Computed values

HSE06@PBE predicts that Ca6HfO8 [Fm-3m] has a theoretical widest gap near the Fermi level of 6.121 eV and a theoretical gap between filled and empty levels of 6.121 eV.

PBE predicts that a Ca4Sb2Se(11-20) slab [P-6m2] (9.9 Å film) has an electron affinity of 1.3 eV.

LDA gives Ta substituting for Ti (site 2 of 3) in TiSiC2 [P3m1] (1 in 9) (remark: doubtful: the moment doesn't fit the electron count, so bands are partly filled on this k-mesh) a net spin moment of the cell of 0.663 μB and a largest spin moment on one atom of 0.112 μB.

HSEsol predicts that InN2Sc [P4/mmm] has a theoretical band gap of 1.3 eV.

revPBE gives Na2MnCl4 [Pbam] a largest spin moment on one atom of 4.521 μB.

PBEsol predicts that an α-AgAlO2(11-20) slab (4.3 Å film) has an electron affinity of 3.7 eV.

PW91 gives an AsNb2P(010) slab [Imm2] (8.6 Å film) a work function of 4.6 eV.

PBE gives a neutral phosphorus antisite on the aluminum site in AlP [Imm2] (under +0.8% of biaxial strain in the (110) plane, 32-atom cell, Al-rich) a defect formation energy of 4.3 eV.

PBE predicts that GaAlNP [R3m] (remark: without LO-TO splitting) has a top optical phonon of 652 cm⁻¹.

LDA predicts that the (010) surface of ZrNiSi2 [Pmn21] (17.2 Å film) has a surface energy of 2.5 J/m².

PBE predicts that a C49 Si2Zr(001) slab (7.4 Å film) has a mean distance to the nearest neighbour of 2.527 Å, a distance between the film's outermost nuclei of 5.748 Å and a shortest distance between two atoms of 2.393 Å.

MACE-MPA-0 (machine-learned potential) gives AlNi3Zn2 [P4/mmm] an energy of formation of -0.4 eV per atom.

PBEsol+D3(BJ) gives F4MgZn [P-421m] (remark: doubtful: it includes the strain energy of another functional's geometry) an energy of formation of -2.9 eV per atom.

HSE06 gives a wurtzite MgO(10-10) slab (14.3 Å film) an ionization potential of 6.5 eV. In experiments on MgO (Fm-3m), the ionisation energy is 6.7 eV (MIES).

PBEsol predicts that Mg4O5Zn [C2/m] has a bulk modulus of 166 GPa.

PBE predicts that a CsCl-type AuY(110) slab (5.1 Å film) has a work function of 3.3 eV.